With r2SCAN+rVV10, we obtain for the band of the bend of OH bonded to Si (mixed with the Si-O stretch of OH bonded to Si; the lower in wavenumber of 2 such; 3 modes per cell) at the reacting site after the step O-H* + Hf(OMe)4 → O-Hf(OMe)3* + MeOH on hydroxylated α-cristobalite SiO2(101) (single silanols, 4.9 OH/nm²) (1.6 nm² cell) (remark: not checked against measurements; the product may have lower forms) an infrared intensity (per cell, field normal to the surface) of 170 km/mol.